Computed values

| crystal | space group | case | theory | absolute Seebeck coefficient S(T = 900 K) at doping level N = 1e+18 cm⁻³ [uV/K] | absolute Seebeck coefficient S(T = 900 K) at doping level N = 1e+19 cm⁻³ [uV/K] | absolute Seebeck coefficient S(T = 900 K) at doping level N = 1e+20 cm⁻³ [uV/K] | absolute Seebeck coefficient S(T = 900 K) at doping level N = 1e+21 cm⁻³ [uV/K] |
|---|---|---|---|---|---|---|---|
| BaB₁₂H₁₂ | P31c | CB electrons | r²SCAN + spin-orbit coupling | -773 | -575 | -380 | -202 |